Relaxed structures from a DFT study of the reaction H2* → 2 H* on Al/Ir-terminated IrAl(110) precovered with 4.9 I per nm²

They can include metastable forms and reference structures, such as a clean host or a free molecule. Learned potentials proposed many of the starting structures, and made any amorphous part.

A slab (Al32I5Ir32), relaxed in rev-vdW-DF2 with the first 32 atoms held:
69
Lattice="10.4141 0 0 -3.4714 9.8185 0 0 0 25" pbc="T T F"
Ir 0.868 1.227 6
Al 3.471 1.227 6
Ir 6.075 1.227 6
Al 8.678 1.227 6
Al 0 3.682 6
Ir 2.603 3.682 6
Al 5.207 3.682 6
Ir 7.81 3.682 6
Ir -0.868 6.136 6
Al 1.736 6.136 6
Ir 4.339 6.136 6
Al 6.943 6.136 6
Al -1.736 8.591 6
Ir 0.868 8.591 6
Al 3.471 8.591 6
Ir 6.075 8.591 6
Al 0 0 8.126
Ir 2.603 0 8.126
Al 5.207 0 8.126
Ir 7.81 0 8.126
Ir -0.868 2.455 8.126
Al 1.736 2.455 8.126
Ir 4.339 2.455 8.126
Al 6.943 2.455 8.126
Al -1.736 4.909 8.126
Ir 0.868 4.909 8.126
Al 3.471 4.909 8.126
Ir 6.075 4.909 8.126
Ir -2.603 7.364 8.126
Al 0 7.364 8.126
Ir 2.603 7.364 8.126
Al 5.207 7.364 8.126
Ir 0.875 1.209 10.228
Ir 6.082 1.224 10.226
Al 0.022 3.667 10.249
Ir 2.635 3.668 10.219
Ir 7.825 3.667 10.203
Ir -0.841 6.126 10.206
Ir 4.344 6.13 10.211
Al 6.954 6.134 10.235
Ir 0.871 8.584 10.223
Ir 6.082 8.595 10.22
Al 3.479 1.212 10.298
Al 8.688 1.219 10.295
Al 5.226 3.677 10.266
Al 1.752 6.124 10.295
Al -1.732 8.583 10.267
Al 3.472 8.59 10.255
Ir -0.755 2.44 12.308
Ir 4.409 2.48 12.348
Ir 0.939 4.793 12.322
Ir 6.182 4.887 12.269
Ir -2.528 7.267 12.271
Ir 2.709 7.34 12.322
Ir -0.804 9.695 12.331
Ir 4.368 9.739 12.324
Al 5.18 0.014 12.434
Al 1.845 2.366 12.429
Al -1.691 4.878 12.389
Al 5.26 7.339 12.392
Al 7.027 2.423 12.458
Al 3.514 4.902 12.476
Al 0.079 7.285 12.451
Al 6.946 9.79 12.549
I -0.299 3.906 14.693
I 6.623 6.379 14.666
I 3.129 8.829 14.678
I 1.679 0.193 14.886
I 4.815 2.646 15.032
